Calculated properties

When LaAsI6 [R3] is calculated with DFT-LDA, the bulk elastic modulus is 13 GPa. We ran GGA-PBEsol on the YMnSi (100) surface [P4/nmm] (7.7 Å thick) and found that its net magnetic moment μ is 0.6 μ_B/atom. We ran GGA-PBEsol on Bi replacing Cr in CrMn2Te3 [P-1] (substituted fraction x = 1/4) and found that its density of states N(E) averaged over approximately E_F ± 0.4 eV is 0.522 states/eV per atom, its spin polarisation of the electronic states near the Fermi level is -45.48 %, its net spin magnetisation per cell is 6.616 μB and its max. atomic spin moment m_s is 3.901 μB. We ran GGA-PBEsol on Bi substituting for Si (site 3 of 4) in SiO2 [P1] (12.5% Bi) and found that its net spin magnetisation per cell is 1 μB and its max. atomic spin moment m_s is 0.256 μB. We ran DFT-LDA on an isolated sheet of VSnSe4 [P2/m] (1-layer slab) and found that its net magnetic moment μ is 0.1 μ_B/atom. We ran GGA-PBEsol on the M'-type YTaO4 (010) surface (16.3 Å thick) and found that its electron affinity (EA) is 3.6 eV. When the ZrGeO4 (001) surface [I4_1/a] (10.5 Å thick) is calculated with PET-OMat-S+D3(BJ) (machine-learned potential), the γ_surf is 1.2 J/m². When a sheet of W2Te3S [Cm] (2 layers) is calculated with r2SCAN+rVV10 (remark: doubtful), the E_vac − E_VBM is 5.0 eV. We ran GGA-PBEsol on P replacing Si (next to 4 Si) in Si3C [P-4m2] (doped with 16.7% phosphorus and biaxially strained by +1.2% in the (001) plane) and found that its density of states N(E) averaged over approximately E_F ± 0.4 eV is 0.231 states/eV per atom. When Sc2In2AlGa3N8 [C2/m] is calculated with PET-MAD-S 1.6 (machine-learned potential), the shear modulus (VRH average) is 117.3 GPa, the modulus of elasticity (Hill average) is 299.9 GPa, the maximum zone-centre phonon frequency ω_max of the modelled cell is 667.0 1/cm, the alloy formation enthalpy from the Imma parent compounds ScInAl2N4 and ScInGa2N4 is 4.412 meV atom⁻¹, the Poisson's ratio (Voigt–Reuss–Hill average) is 0.278 and the longitudinal acoustic velocity (polycrystalline average) is 7.596 km s⁻¹. When the (0001) surface of β-MoSi2 [P6222] (6.6 Å film) is calculated with revPBE, the work function Φ is 4.0 eV. When MoSi2 (I4/mmm) is measured, the work function is 4.73 eV. We ran MS2 on TaVO5 [P2_1/m] and found that its calculated energy gap is 1.8 eV. We ran mBJ on a neutral Si vacancy defect (site 3 of 3) in SnSi3CGe3 [P1] (32 atoms/cell) (remark: doubtful: the moment doesn't fit the electron count, so bands are partly filled on this k-mesh) and found that its net spin magnetisation per cell is 1.576 μB and its max. atomic spin moment m_s is 0.383 μB. We ran DFT-LDA on the WC-type TaN (11-20) surface (10.2 Å thick) and found that its calculated energy gap is 0.0 eV. When bulk TaN (ε, hexagonal, P-62m) is measured, the band gap is 0 eV (a metal, no gap). When La replacing Sr in cubic perovskite SrFeO3 [Pm-3m] (La doping level: 25%) is calculated with DFT-LDA, the density of states N(E) averaged over approximately E_F ± 0.4 eV is 0.290 states/eV per atom, the spin polarisation of the electronic states near the Fermi level is -42.04 %, the net spin magnetisation per cell is 13.31 μB and the max. atomic spin moment m_s is 2.601 μB. We ran GGA-PBEsol on ScAlN2 [Pna21] and found that its calculated direct band gap is 2.546 eV. We ran DFT-LDA on an isolated sheet of InGaSe2 [R3m] (2-layer stack) (remark: doubtful) and found that its E_vac − E_VBM is 5.9 eV. We ran WC on a (0001) film of Mg3Cd (about 10 Å thick, with Pd for the outermost Cd) and found that its work function Φ is 3.5 eV. We ran GGA-PBEsol on the AgAl6 (11-20) surface [R-3] (11.3 Å thick) and found that its calculated energy gap is 0.0 eV. We ran optB88-vdW on an isolated sheet of PdPtSTe [R3m] (4-layer stack) (remark: doubtful) and found that its work function Φ is 5.6 eV. When a neutral O interstitial in Mg2ZnSTe2 [P3m1] (24-atom cell, from the pure elements) is calculated with MACE-MPA-0+D3(BJ) (machine-learned potential) (remark: doubtful: the cells may differ in a second way, such as a distortion that only some of them made, so their differences needn't come from the stated change), the formation energy is -2.6 eV. We ran DFT-LDA on the HfTiGeSi3 (100) surface [C2] (6.4 Å thick) and found that its mean distance to the closest neighbouring atom is 2.539 Å, its extent of the slab's atomic coordinates along the surface normal is 4.559 Å and its min. internuclear distance is 2.491 Å. We ran PBE+D3(BJ) on an isolated sheet of SnSSe [C2/m] (3-layer stack) and found that its electron affinity (EA) is 5.2 eV. When the monoclinic Cu2SnS3 (010) surface (11.4 Å thick) is calculated with HSE, the calculated energy gap is 1.0 eV.